1. Si, yttrium in an interstitial position (Y_i), charge +1, spin 1, about C3v symmetry: DD-PBE0 on HSE06 geometries (remark: the ground state is unsure) integrated spin density summed over all Si sites 1.71 electrons, integrated spin density summed over all Y sites 0.29 electrons